LaIn3Cl6 (P21/c)
functional: r2SCAN+rVV10
mean atoms-in-molecules (AIM) charge on La: 2.10 e
mean atoms-in-molecules (AIM) charge on In: 0.80 e
mean atoms-in-molecules (AIM) charge on Cl: -0.75 e

double perovskite Gd2MgTiO6
functional: r²SCAN
mean atoms-in-molecules (AIM) charge on Gd: 2.16 e
mean atoms-in-molecules (AIM) charge on Mg: 1.75 e
mean atoms-in-molecules (AIM) charge on Ti: 2.32 e
mean atoms-in-molecules (AIM) charge on O: -1.40 e

Na4Al3Cr(P2O7)4 (P1)
functional: r2SCAN+U
mean atoms-in-molecules (AIM) charge on Na: 0.91 e
mean atoms-in-molecules (AIM) charge on Al: 2.63 e
mean atoms-in-molecules (AIM) charge on Cr: 2.01 e
mean atoms-in-molecules (AIM) charge on P: 3.90 e
mean atoms-in-molecules (AIM) charge on O: -1.60 e

Mg30ZnFeO32 (P4/mmm)
functional: r2SCAN+U
mean atoms-in-molecules (AIM) charge on Mg: 1.74 e
mean atoms-in-molecules (AIM) charge on Zn: 1.30 e
mean atoms-in-molecules (AIM) charge on Fe: 1.39 e
mean atoms-in-molecules (AIM) charge on O: -1.72 e

CaLa2YBi4 (P2/m)
functional: r2SCAN+rVV10
mean atoms-in-molecules (AIM) charge on Ca: 1.39 e
mean atoms-in-molecules (AIM) charge on La: 1.54 e
mean atoms-in-molecules (AIM) charge on Y: 1.71 e
mean atoms-in-molecules (AIM) charge on Bi: -1.54 e

RbAcSiO4 (P21/m)
functional: r²SCAN
mean atoms-in-molecules (AIM) charge on Rb: 0.88 e
mean atoms-in-molecules (AIM) charge on Ac: 2.31 e
mean atoms-in-molecules (AIM) charge on Si: 3.28 e
mean atoms-in-molecules (AIM) charge on O: -1.62 e

BaAu6Si2 (P4/mmm)
functional: r²SCAN
mean atoms-in-molecules (AIM) charge on Ba: 1.33 e
mean atoms-in-molecules (AIM) charge on Au: -0.35 e
mean atoms-in-molecules (AIM) charge on Si: 0.40 e

Y2Pd2Si3 (Cmcm)
functional: r²SCAN
mean atoms-in-molecules (AIM) charge on Y: 1.67 e
mean atoms-in-molecules (AIM) charge on Pd: -0.82 e
mean atoms-in-molecules (AIM) charge on Si: -0.57 e

Sr2AgSn6 (Amm2)
functional: r²SCAN
mean atoms-in-molecules (AIM) charge on Sr: 1.38 e
mean atoms-in-molecules (AIM) charge on Ag: -0.62 e
mean atoms-in-molecules (AIM) charge on Sn: -0.36 e

Mg3AuN (Pm-3m)
functional: r²SCAN
mean atoms-in-molecules (AIM) charge on Mg: 1.64 e
mean atoms-in-molecules (AIM) charge on Au: -2.45 e
mean atoms-in-molecules (AIM) charge on N: -2.47 e

MgNi2IrB (P4/mmm)
functional: r²SCAN
mean atoms-in-molecules (AIM) charge on Mg: 1.63 e
mean atoms-in-molecules (AIM) charge on Ni: -0.14 e
mean atoms-in-molecules (AIM) charge on Ir: -1.13 e
mean atoms-in-molecules (AIM) charge on B: -0.21 e

Y3CSb (Cmcm)
functional: r²SCAN
mean atoms-in-molecules (AIM) charge on Y: 1.52 e
mean atoms-in-molecules (AIM) charge on C: -2.41 e
mean atoms-in-molecules (AIM) charge on Sb: -2.05 e

Mg2ScPaS6 (R3)
functional: r²SCAN
mean atoms-in-molecules (AIM) charge on Mg: 1.71 e
mean atoms-in-molecules (AIM) charge on Sc: 1.91 e
mean atoms-in-molecules (AIM) charge on Pa: 2.39 e
mean atoms-in-molecules (AIM) charge on S: -1.29 e

La3Pd7Ag2 (R-3m)
functional: r²SCAN
mean atoms-in-molecules (AIM) charge on La: 1.50 e
mean atoms-in-molecules (AIM) charge on Pd: -0.58 e
mean atoms-in-molecules (AIM) charge on Ag: -0.23 e

CaLa5Zn4 (P4/mmm)
functional: r²SCAN
mean atoms-in-molecules (AIM) charge on La: 0.83 e
mean atoms-in-molecules (AIM) charge on Zn: -1.22 e

Cs3NaBe2F8 (P-3m1)
functional: r²SCAN
mean atoms-in-molecules (AIM) charge on Cs: 0.92 e
mean atoms-in-molecules (AIM) charge on Na: 0.91 e
mean atoms-in-molecules (AIM) charge on Be: 1.78 e
mean atoms-in-molecules (AIM) charge on F: -0.90 e

InGa4S7 (Pmn21)
functional: r2SCAN+rVV10
mean atoms-in-molecules (AIM) charge on In: 1.02 e
mean atoms-in-molecules (AIM) charge on Ga: 1.31 e
mean atoms-in-molecules (AIM) charge on S: -0.90 e

AgSe3I (Pmna)
functional: r2SCAN+rVV10
mean atoms-in-molecules (AIM) charge on Ag: 0.33 e
mean atoms-in-molecules (AIM) charge on Se: 0.02 e
mean atoms-in-molecules (AIM) charge on I: -0.40 e

CrV2O6 (P42/mnm)
functional: r2SCAN+U
mean atoms-in-molecules (AIM) charge on Cr: 1.95 e
mean atoms-in-molecules (AIM) charge on V: 2.31 e
mean atoms-in-molecules (AIM) charge on O: -1.10 e

La2MgAu4Ge3 (P-4m2)
functional: r²SCAN
mean atoms-in-molecules (AIM) charge on La: 1.63 e
mean atoms-in-molecules (AIM) charge on Mg: 1.56 e
mean atoms-in-molecules (AIM) charge on Au: -1.14 e
mean atoms-in-molecules (AIM) charge on Ge: -0.08 e

TaNbMo3 (C2/m)
functional: r²SCAN
mean atoms-in-molecules (AIM) charge on Ta: 0.40 e
mean atoms-in-molecules (AIM) charge on Nb: 0.47 e
mean atoms-in-molecules (AIM) charge on Mo: -0.29 e

GaOCl (Pmmn)
functional: r2SCAN+rVV10
mean atoms-in-molecules (AIM) charge on Ga: 1.91 e
mean atoms-in-molecules (AIM) charge on O: -1.32 e
mean atoms-in-molecules (AIM) charge on Cl: -0.59 e

Rh5Si3 (Pbam)
functional: r²SCAN
mean atoms-in-molecules (AIM) charge on Rh: -0.65 e
mean atoms-in-molecules (AIM) charge on Si: 1.08 e

Na2Pb3ThTe6 (C2/m)
functional: r2SCAN+rVV10
mean atoms-in-molecules (AIM) charge on Na: 0.85 e
mean atoms-in-molecules (AIM) charge on Pb: 0.81 e
mean atoms-in-molecules (AIM) charge on Th: 2.03 e
mean atoms-in-molecules (AIM) charge on Te: -1.03 e

MnNi9Ge2 (P4/mmm)
functional: r²SCAN
mean atoms-in-molecules (AIM) charge on Mn: 0.69 e
mean atoms-in-molecules (AIM) charge on Ni: -0.12 e
mean atoms-in-molecules (AIM) charge on Ge: 0.20 e

BaCaPt2Zn2 (P-3m1)
functional: r²SCAN
mean atoms-in-molecules (AIM) charge on Ba: 1.29 e
mean atoms-in-molecules (AIM) charge on Ca: 1.40 e
mean atoms-in-molecules (AIM) charge on Pt: -1.43 e
mean atoms-in-molecules (AIM) charge on Zn: 0.09 e

BaSrGaGeN (P21/m)
functional: r2SCAN+rVV10
mean atoms-in-molecules (AIM) charge on Ba: 1.30 e
mean atoms-in-molecules (AIM) charge on Sr: 1.43 e
mean atoms-in-molecules (AIM) charge on Ga: 0.31 e
mean atoms-in-molecules (AIM) charge on Ge: -1.30 e
mean atoms-in-molecules (AIM) charge on N: -1.74 e

gamma-B
functional: r²SCAN
mean atoms-in-molecules (AIM) charge on B: 0.00 e

La5Ge2Se2 (Cmce)
functional: r2SCAN+rVV10
mean atoms-in-molecules (AIM) charge on La: 1.27 e
mean atoms-in-molecules (AIM) charge on Ge: -1.68 e
mean atoms-in-molecules (AIM) charge on Se: -1.49 e

La2Ni3Ga6 (P-62m)
functional: r²SCAN
mean atoms-in-molecules (AIM) charge on La: 1.50 e
mean atoms-in-molecules (AIM) charge on Ni: -0.72 e
mean atoms-in-molecules (AIM) charge on Ga: -0.14 e

La2AgZn3In4 (P-4m2)
functional: r²SCAN
mean atoms-in-molecules (AIM) charge on La: 1.48 e
mean atoms-in-molecules (AIM) charge on Ag: -0.62 e
mean atoms-in-molecules (AIM) charge on Zn: -0.37 e
mean atoms-in-molecules (AIM) charge on In: -0.31 e

KNO3 phase IV (Pnma)
functional: r²SCAN
mean atoms-in-molecules (AIM) charge on K: 0.90 e
mean atoms-in-molecules (AIM) charge on N: 0.89 e
mean atoms-in-molecules (AIM) charge on O: -0.60 e